rhombohedral ordered Cd0.5Zn0.5Se in R3m / Stillinger-Weber (force field) / lowest optical-branch frequency at the BZ center (negative for an imaginary mode) 73.71 cm^-1
W2NbCN2 in Pm, on the lattice of Ta2NbCN2 / DFT (LDA) / DOS near EF (about ±0.2 eV) 0.367 states/eV per atom
tetragonal TiAg in P4/nmm, in the unit cell of TiCu / DFT (LDA) / DOS near EF (about ±0.2 eV) 0.440 states/eV per atom / average band velocity magnitude at EF 5.118 10⁵ m/s
Sn3GeO4 in Cm / GW (G0W0@PBE) (remark: doubtful: the cell's symmetry or starting geometry may have kept it from a lower structure) / computed direct gap Eg,dir 2.153 eV
trigonal SnReS4 in P3m1 / DFT (LDA) / DOS near EF (about ±0.2 eV) 0.605 states/eV per atom / electron spin polarization in an energy window around EF 31.98 % / highest spin magnetic moment among all atomic sites 0.434 μB
hexagonal NbMoS4 in P-6m2, +1.5% [11-20] uniaxial strain / PBE+D3(BJ) / a-axis lattice constant 3.225 Å / c lattice constant 11.93 Å / mass density 4.852 g/cm³ / mean nearest-neighbour distance 2.428 Å / minimum first-shell distance around Nb 2.445 Å / first-shell Nb bond distance (max.) 2.455 Å
tetragonal FeAu2Ni in P4/mmm / EAM (force field) / lowest optical-branch frequency at the BZ center (negative for an imaginary mode) 69.95 cm^-1
Au5Ag in P2/m, +2.4% biaxial strain in the (001) plane / PET-OMAD-S (machine-learned potential) / volume per atom 17.2 Å³ per atom
orthorhombic Hf4ZrC2N3 in Imm2, -1% (001) biaxial strain / DFT-PBE / DOS near EF (about ±0.2 eV) 0.268 states/eV per atom / E(ε) − E(0) 4.535 meV per atom / average of the two in-plane principal stresses (tension taken as positive) -5.740 GPa
trigonal TiSi2C3 in P3m1, (0001) plane strained biaxially by -4.5%, remaining dimensions unchanged / DFT-PBE (remark: doubtful) / harmonic average of the effective mass of holes over crystal directions 0.869 mₑ
GaAl3N4 in Cm, +2.4% biaxial strain in the (001) plane, other dimensions held / PET-OMat-S+D3(BJ) (machine-learned potential) / E(ε) − E(0) 17.13 meV per atom / average of the two in-plane principal stresses (tension taken as positive) 10.16 GPa
hexagonal HfS2 in P6_3/mmc / DFT (LDA) (remark: doubtful) / DOS near EF (about ±0.2 eV) 0.145 states/eV per atom